- TlSe-type InGaTe2, (100) facet, 16.5 Å slab: HISS (remark: doubtful: it includes the strain energy of another functional's geometry) surface energy 0.15 J/m2
- Ni3Si (I4/mmm), (100) surface, 7.0 Å film: r2SCAN+rVV10 surface energy 2.67 J/m2
- Sr2Au2Al (Fdd2, No. 43), (100) facet, 5.4 Å slab: r²SCAN surface energy 0.74 J/m2
- YInGaN3 (P21, No. 4), (100) facet, 10.6 Å slab: LDA (remark: doubtful: it includes the strain energy of another functional's geometry) surface energy 1.69 J/m2
- CaPtGa2 (Cmcm, No. 63), (010) facet, 15.1 Å slab: PBEsol surface energy 0.92 J/m2
- ScSb (P63/mmc, No. 194), (11-20) facet, 10.2 Å slab: mBEEF (remark: doubtful: it includes the strain energy of another functional's geometry) surface energy 1.05 J/m2
- Mg2SeTe (I-42d, No. 122), (110) facet, 4.4 Å slab: HSE06 surface energy 0.34 J/m2
- Ti2Fe3Sb2 (R3m, No. 160), (11-20) facet, 4.2 Å slab: HSE06 (remark: doubtful: it includes the strain energy of another functional's geometry) surface energy 1.91 J/m2
- Ta2MoN3 (Pmc21, No. 26), (110) facet, 8.2 Å slab: HSE06 (remark: doubtful: it includes the strain energy of another functional's geometry) surface energy 2.31 J/m2
- SnSi4C2Ge3 (Imm2), (100) surface, 7.0 Å film: r2SCAN+D3(BJ) surface energy 1.13 J/m2
- LaYCu2 (Fm-3m), (110) surface, 5.0 Å film: PBEsol surface energy 0.97 J/m2
- Rb4OBr2 (I4/mmm, No. 139), (100) facet, 13.5 Å slab: LDA (remark: doubtful: it includes the strain energy of another functional's geometry) surface energy 0.19 J/m2